r2SCAN+rVV10 run on orthorhombic PtCsO2 (space group Cmcm) finished: Cs 5p orbital occupancy per atom = 5.9, occupied Cs 5p band centre relative to the VBM = -7.98 eV, Pt 5d orbital occupancy per atom = 8.0, occupied Pt 5d band centre relative to the VBM = -2.85 eV, O 2p orbital occupancy per atom = 4.9, occupied O 2p band centre relative to the VBM = -3.70 eV